First-principles data

crystal, symmetry, case, experimental value, theory, remark, result
N1 Sc1 Ti1, R3̄m, -, -, r2SCAN, -, ΔH_f -1.36 eV atom⁻¹
PtI2, Im-3m, no spin, PtI2 (phase not stated): formation enthalpy = -16.7 kJ/mol (298 K), r2SCAN+rVV10, -, ΔH_f -0.05 eV atom⁻¹
Li6BaCa3P2N8, P-3m1, (20-21) surface, -, r2SCAN, -, ionisation energy 2.79 eV
Pt11Ge6, Imm2, (110) surface, -, r2SCAN, perhaps lowered by a distortion, surface energy per unit area 1.24 J m-2